formula, space group, method, bulk modulus B [GPa]
Bi25O38 (bismuth oxide), #1, r2SCAN meta-GGA, 41
Mn2GaCrO6 (manganese gallium chromium oxide), #1, r2SCAN+U, 205
Ca3Fe2Si4O14, C2/c, r2SCAN+U, 103
Hf2Eu2O7 pyrochlore, -, r2SCAN meta-GGA, 170